The neutral H interstitial (H_i) in In5Al2N2P5 (#44) (28-atom cell, from the pure elements) was studied in r2SCAN+D4 (remark: doubtful: it includes the strain energy of another functional's geometry), where its defect formation energy equals 1.64 eV.
Within r2SCAN+SOC, a neutral Sn-on-Ge antisite (site 2 of 7) in Sn6Ge7Si3 (Pm) (32-atom cell, from the pure elements) (remark: doubtful: it includes the strain energy of another functional's geometry) is found to have a defect formation energy of -0.07 eV.
Within MACE-MPA-0 (machine-learned potential), a neutral S interstitial (S_i) in CdZnS2 (#115) (32-atom cell, from the pure elements) is found to have a defect formation energy of 1.66 eV.
Within DFT (PBEsol), the neutral Si vacancy (V_Si) (site 2 of 3) in Ru6ZnSi5 (#12) (24-atom cell, from the pure elements) is found to have a defect formation energy of 3.14 eV.
Within DFT (r2SCAN), the neutral Te vacancy (V_Te) (next to 1 Mo and 2 Ti) in Ti2WMoTe8 (#25) (24-atom cell, from the pure elements) (remark: doubtful: it includes the strain energy of another functional's geometry) is found to have a defect formation energy of 1.35 eV.
Within PET-OMat-S (machine-learned potential), a neutral Si vacancy in MgRhSi2 (Cmcm) (32-atom cell, from the pure elements) is found to have a defect formation energy of 1.29 eV.
Within hybrid DFT (HSE06), the neutral Sb vacancy (V_Sb) (4-fold site) in LaCuPdSb2 (#129) (40-atom cell, from the pure elements) (remark: doubtful: it includes the strain energy of another functional's geometry) is found to have a defect formation energy of 0.69 eV.
Within MACE-MPA-0+D3(BJ) (machine-learned potential), a neutral In antisite on the Ga site (In_Ga) (site 2 of 3) in In4Ga3AlP8 (#6) (32-atom cell, from the pure elements) is found to have a defect formation energy of 0.52 eV.
Within r2SCAN+rVV10, the neutral Nb vacancy (V_Nb) in NbMoSe2Te2 (#187) (24-atom cell, from the pure elements) is found to have a defect formation energy of 4.69 eV.
The neutral Co vacancy (V_Co) in SrRhCoSi2 (#119) (25-atom cell, from the pure elements) was studied in DFT (PBEsol), where its defect formation energy equals 1.98 eV.
Within SevenNet-0 (machine-learned potential), a neutral P antisite on the Al site (P_Al) (site 1 of 2) in Ga4Al3P7 (#44) (28-atom cell, from the pure elements) is found to have a defect formation energy of 1.82 eV.
The neutral Pt vacancy (V_Pt) (site 2 of 3) in Ca2Pt4ZnSn3 (#115) (30-atom cell, from the pure elements) was studied in SG4 (remark: doubtful: it includes the strain energy of another functional's geometry), where its defect formation energy equals 0.63 eV.
A neutral Ca interstitial (Ca_i) in Ca2CuN2 (#139) (25-atom cell, from the pure elements) was studied in DFT (PBEsol), where its defect formation energy equals 1.51 eV.
Within PET-OMat-S (machine-learned potential), a neutral In interstitial in In3Al5N6P2 (P3m1) (64-atom cell, from the pure elements) is found to have a defect formation energy of 4.50 eV.
A neutral Te antisite on the Na site (Te_Na) in Rb5NaO2Te (#123) (36-atom cell, from the pure elements) was studied in SevenNet-l3i5 (machine-learned potential), where its defect formation energy equals -0.54 eV.
A neutral Si interstitial (Si_i) in SnGeSi8 (#1) (30-atom cell, from the pure elements) was studied in MACE-MPA-0 (machine-learned potential), where its defect formation energy equals 2.49 eV.
Within DFT (r2SCAN), the neutral Ta vacancy (V_Ta) (site 1 of 2) in HfTa3C4 (#65) (32-atom cell, from the pure elements) is found to have a defect formation energy of 4.44 eV.
Within DFT (LDA), a neutral O interstitial (O_i) in Zn2In3AlO8 (#166) (28-atom cell, from the pure elements) (remark: doubtful: it includes the strain energy of another functional's geometry) is found to have a defect formation energy of 1.13 eV.
Within DFT (PBEsol), the neutral Au vacancy (V_Au) in NbMnAu2 (#123) (32-atom cell, from the pure elements) is found to have a defect formation energy of 1.87 eV.
Within DFT (PBEsol), the neutral S vacancy (Vac_S) (next to 2 Mo and 1 V) in a sheet of VMoNbS6 (27-atom cell, from the pure elements) is found to have a defect formation energy of 2.69 eV.
Within DFT (LDA), the neutral Si vacancy (V_Si) in ScNb2Si2 (#127) (30-atom cell, from the pure elements) (remark: doubtful: it includes the strain energy of another functional's geometry) is found to have a defect formation energy of 4.11 eV.
Within DFT (PBEsol), the neutral Au vacancy (V_Au) (site 2 of 3) in Au5Ag (#123) (24-atom cell, Ag-rich) is found to have a defect formation energy of 0.61 eV.
The neutral Ni vacancy (V_Ni) (4-fold site) in HfZrTiPdNi3As4 (#1) (33-atom cell, from the pure elements) was studied in r2SCAN+rVV10, where its defect formation energy equals 1.10 eV.
A neutral Cu antisite on the Rh site (Cu_Rh) (next to 1 Cu, 8 Hf and 5 Rh) in Hf5Rh4Cu (#123) (40-atom cell, from the pure elements) was studied in DFT (PBEsol), where its defect formation energy equals 1.35 eV.